DFT (r2SCAN) gives a Pd atom occupying a Cu lattice site (Pd_{Cu}) in CoNi2Cu (P4/mmm) (sublattice concentration 1/8) a density of states within about 0.4 eV of the Fermi energy of 0.843 states/eV per atom, a spin polarization around the Fermi energy of -65.54 %, a total spin magnetic moment of the cell of 25.14 μ_B and a largest local spin magnetic moment μ_spin of 2.026 μ_B.
DFT (PBEsol) predicts that the (110) surface of Nb3V (Fm-3m) (9.1 Å film) has a density of states within about 0.2 eV of the Fermi energy of 1.415 states/eV per atom.